Computed values

formula  symmetry  case  functional  net moment [μB/atom]
monoclinic MnReS$_{4}$  P2/m  -  PBEsol  0.14
tetragonal KNaFeF$_{4}$  I4mm  3 GPa  PBE0  0.00
V2Cr2O3F9  C2  -  r²SCAN  0.44
rhombohedral LiLa$_{2}$FeO$_{6}$  R$\bar{3}$  (0001) biaxial strain, ε = -2.4%  r²SCAN  0.30